When the ligand transfer F* + SiHCl(CH3)2 → H* + SiFCl(CH3)2, which hands H to a top Al atom (originally bonded to 4 F and 2 O) on amorphous AlOF (1.39 nm² cell) is calculated with r²SCAN+rVV10 (remark: one site of one small amorphous model; the starting site has a lower form), the equilibrium length of the newly formed H-Al bond in the optimized product structure is 1.57 Å.